DFT results

r²SCAN predicts that HfNb5Mo6 [Immm] has a plasma frequency of 7.15 eV, a rms Fermi velocity of 6.86 ×10⁵ m/s, a resistivity times mean free path of 7.09 ×10⁻¹⁶ Ω m², a lowest plasma frequency of 6.52 eV, a highest plasma frequency of 7.84 eV and a resistivity times mean free path along best axis of 6.03 ×10⁻¹⁶ Ω m².
r²SCAN gives BaAgAu2Zn [#119] a plasma frequency of 4.92 eV, a rms Fermi velocity of 6.76 ×10⁵ m/s, a resistivity times mean free path of 15.6 ×10⁻¹⁶ Ω m², a lowest plasma frequency of 4.90 eV, a highest plasma frequency of 4.97 eV and a resistivity times mean free path along best axis of 15.3 ×10⁻¹⁶ Ω m².